[a dielectric-dependent hybrid+SOC] SrZr0.25Hf0.75O3/Sr0.5Pb0.5Hf0.25Ti0.75O3 heterojunction, (001) orientation, at the in-plane lattice constant of PbHf0.25Ti0.75O3: barrier height for holes going from SrZr0.25Hf0.75O3 to Sr0.5Pb0.5Hf0.25Ti0.75O3 = -1.42 eV, calculated band gap of SrZr0.25Hf0.75O3 = 6.16 eV, calculated band gap of Sr0.5Pb0.5Hf0.25Ti0.75O3 = 2.66 eV
[a dielectric-dependent hybrid+SOC] Na0.5Ag0.5NbO3/KNbO3 heterojunction, (001) orientation, at the in-plane lattice constant of SrTiO3: barrier height for holes going from Na0.5Ag0.5NbO3 to KNbO3 = 0.725 eV, calculated band gap of Na0.5Ag0.5NbO3 = 2.49 eV, calculated band gap of KNbO3 = 2.98 eV
[a dielectric-dependent hybrid+SOC] CaHfO3/Ba0.5Ca0.5Sn0.75Ti0.25O3 heterojunction, (001) orientation, at the in-plane lattice constant of Ba0.5Ca0.5Sn0.75Ti0.25O3: barrier height for holes going from CaHfO3 to Ba0.5Ca0.5Sn0.75Ti0.25O3 = 0.141 eV, calculated band gap of CaHfO3 = 6.67 eV, calculated band gap of Ba0.5Ca0.5Sn0.75Ti0.25O3 = 4.98 eV
[HSE06+SOC] In0.1875Al0.25Ga0.5625N/AlGaN (Al fraction 0.3125) heterojunction, (0001) orientation, at the in-plane lattice constant of GaN (remark: this method failed a lab check: barrier for holes): barrier height for holes going from In0.1875Al0.25Ga0.5625N to Al0.3125Ga0.6875N = 0.171 eV